crystal, symmetry, case, functional, remark, result
bixbyite Sc₂O₃, -, "Zr–H defect pair (Zr(Sc)–Hᵢ), charge 0, C1 symmetry, local vibrational mode: the highest of 3", r²SCAN, -, harmonic frequency shift on replacing the defect's hydrogen with deuterium -399.8 cm-1; harmonic frequency ratio r = ω(H)/ω(D) for deuterium substitution of the defect's hydrogen 1.396
Ge, -, "B–O defect pair (B(Ge)–Oᵢ), at the measured lattice, charge -1, C1 but nearly Cs symmetry, local vibrational mode: the 3rd highest of 5, mainly a stretch of Ge-B", r²SCAN, -, change in harmonic wavenumber when the defect's boron-11 atom is replaced by boron-10 24.1 cm-1; harmonic ¹⁶O → ¹⁸O isotope shift for the defect O atom -0.6 cm-1
InP, -, "O–Si defect pair (O(P)–Si(In)), charge 0, Cs symmetry, local vibrational mode: the 7th highest of 8, in a phonon gap", r²SCAN, "its lab check passed, but had no case like this", harmonic ¹⁶O → ¹⁸O isotope shift for the defect O atom -3.5 cm-1; change in harmonic wavenumber when the defect's silicon-28 atom is replaced by silicon-30 -0.9 cm-1
4H-SiC, "P6₃mc, #186", "complex formed by a vanadium dopant on a Si site and a C self-interstitial, 4H polytype, charge +1, C3v symmetry, local vibrational mode: the only one, mainly a stretch of C-C", r²SCAN, the ground state's spin is unsure, Δω_harm (¹²C→¹³C at defect C) -37.2 cm-1; harmonic isotope shift ν(¹³C) − ν(¹²C) for one C neighbor 1.32 Å from the defect's C -23.9 cm-1
AlN, -, "C dopant on an Al site, charge +2, Cs symmetry, local vibrational mode: the 2nd highest of 3", r²SCAN, -, Δω_harm (¹²C→¹³C at defect C) -29.4 cm-1
HfZrO4, Pc, "Si on Hf's site next to Si on Hf's site, polar orthorhombic phase, Hf and Zr in alternate (001) planes, charge 0, C1 symmetry, local vibrational mode: the highest of 3 found about its light atoms, mostly of atoms other than the defect's Si and Si", r²SCAN, "its lab check passed, but had no case like this; may lie within the host's longitudinal optical band", isotopic shift of the harmonic frequency on replacing both ²⁸Si atoms of the defect with ³⁰Si -1.4 cm-1; Δω_harm (¹⁶O → ¹⁸O at an O site 1.71 Å from the defect Si) -22.2 cm-1
wurtzite BeO, P63mc, "vacancy of O next to interstitial H, charge -1, Cs symmetry, local vibrational mode: the highest of 3", r²SCAN, -, harmonic frequency shift on replacing the defect's hydrogen with deuterium -670.5 cm-1; harmonic frequency ratio r = ω(H)/ω(D) for deuterium substitution of the defect's hydrogen 1.392
HfO₂, "Pca2₁, #29", "vacancy–H defect pair (V(O)–Hᵢ), charge -1, at a 4-fold site of O, C1 symmetry, local vibrational mode: the highest of 3", r²SCAN, -, harmonic frequency shift on replacing the defect's hydrogen with deuterium -481.1 cm-1; harmonic frequency ratio r = ω(H)/ω(D) for deuterium substitution of the defect's hydrogen 1.405
beta-Si3N4, P63/m, "P on Si's site next to Ti on Si's site, charge -2, C1 symmetry, local vibrational mode: the only one found about its light atoms, mostly of atoms other than the defect's P, in a phonon gap", r²SCAN, "its lab check passed, but had no case like this", isotopic shift in harmonic frequency on replacing ¹⁴N with ¹⁵N at a site 1.74 Å from the defect's P -13.2 cm-1
cubic Y₂O₃, "Ia3̄, #206", "N–Si defect pair (N(O)–Si(Y)), charge +2, C1 symmetry, local vibrational mode: the 2nd highest of 5", r²SCAN, "its lab check passed, but had no case like this", change in harmonic wavenumber when the defect's silicon-28 atom is replaced by silicon-30 -11.0 cm-1; harmonic ¹⁴N → ¹⁵N isotope shift for the defect N atom -1.4 cm-1; Δω_harm (¹⁶O → ¹⁸O at an O site 1.67 Å from the defect Si) -15.0 cm-1
bixbyite In₂O₃, -, "Ge–Si defect pair (Ge(In)–Si(In)), charge +2, C1 symmetry, local vibrational mode: the highest of 5 found about its light atoms, mainly a stretch of O-Si", r²SCAN, "its lab check passed, but had no case like this", change in harmonic wavenumber when the defect's silicon-28 atom is replaced by silicon-30 -6.6 cm-1; Δω_harm (¹⁶O → ¹⁸O at an O site 1.67 Å from the defect Si) -30.2 cm-1
diamond (C), -, "Sn–C defect pair (Sn(C)–Cᵢ), charge +1, Cs symmetry, local vibrational mode: the highest of 4 found about its light atoms", r²SCAN, "the defect has a further local mode, which wasn't calculated", Δω_harm (¹²C→¹³C at defect C) -46.1 cm-1